DFT results

compound  space group  method  interband ε2 (0.5 eV)  interband ε2 (0.75 eV)  interband ε2 (1 eV)  interband ε2 (1.25 eV)  interband ε2 (1.5 eV)  interband ε2 (2 eV)
orthorhombic Sc₂PtZn₂  Cmmm, no. 65  DFT (r2SCAN)  36  33  37  27  18  11